Computed values

[CCSD(T)//PBE0-D3(BJ)] gas-phase reaction S(NMe2)2 → S(NMe2) + NMe2 (remark: not checked against measurements): bond dissociation energy at 298 K (as an enthalpy) = 207.5 kJ mol⁻¹
[CCSD(T)//PBE0-D3(BJ)] gas-phase reaction PH2(OiPr) → PH2 + OiPr (remark: not checked against measurements): bond dissociation energy at 298 K (as an enthalpy) = 336.6 kJ mol⁻¹
[ωB97M(2)//PBE0-D3(BJ)] gas-phase reaction Ni(CO)3(PF3) → Ni(CO)2(PF3) + CO (remark: this method missed its lab check): bond dissociation energy at 298 K (as an enthalpy) = 169.3 kJ mol⁻¹
[ωB97M-V//PBE0-D3(BJ)] gas-phase reaction AlF → Al + F (remark: not checked against measurements): bond dissociation energy at 298 K (as an enthalpy) = 680.3 kJ mol⁻¹, Gibbs free energy change of the reaction at 298 K and 1 bar = 648 kJ mol⁻¹, Gibbs free energy change of the reaction at 500 K and 1 bar = 626 kJ mol⁻¹, Gibbs free energy change of the reaction at 700 K and 1 bar = 603 kJ mol⁻¹
[CCSD(T)//PBE0-D3(BJ)] the gas-phase reaction As(CF3)3 → As(CF3)2 + CF3: bond dissociation energy at 298 K (as an enthalpy) = 255.3 kJ mol⁻¹
[r2SCAN-D4//PBE0-D3(BJ)] gas-phase reaction Ga(iPrCp) → Ga + iPrCp (remark: not checked against measurements): bond dissociation energy at 298 K (as an enthalpy) = 336.2 kJ mol⁻¹
[PBE0-D3(BJ)] gas-phase reaction TaMe4 → TaMe3 + Me (remark: a ground state's spin is unsure): bond dissociation energy at 298 K (as an enthalpy) = 300.8 kJ mol⁻¹, entropy of reaction at 298 K and 1 bar = 153 J/(mol K)
[ωB97M(2)//PBE0-D3(BJ)] gas-phase reaction AlHEt2 → AlHEt + Et (remark: not checked against measurements): bond dissociation energy at 298 K (as an enthalpy) = 325.2 kJ mol⁻¹
[CCSD(T)//PBE0-D3(BJ)] the gas-phase reaction NiCl2(tmeda) → NiCl2 + tmeda, tmeda: tetramethylethylenediamine (remark: not checked against measurements; the program warned about an electronic state): bond dissociation energy at 298 K (as an enthalpy) = 273.7 kJ mol⁻¹
[CCSD(T)//PBE0-D3(BJ)] gas-phase reaction Ti(CH2SiMe3)Cl3 → TiCl3 + CH2SiMe3: bond dissociation energy at 298 K (as an enthalpy) = 245.8 kJ mol⁻¹
[r2SCAN-D4//PBE0-D3(BJ)] gas-phase reaction SF3 → SF2 + F (remark: not checked against measurements): bond dissociation energy at 298 K (as an enthalpy) = 279.9 kJ mol⁻¹
[r2SCAN-D4//PBE0-D3(BJ)] gas-phase reaction In(dmp)3 → In(dmp)2 + dmp, dmp: 3-dimethylaminopropyl (remark: not checked against measurements): bond dissociation energy at 298 K (as an enthalpy) = 238.9 kJ mol⁻¹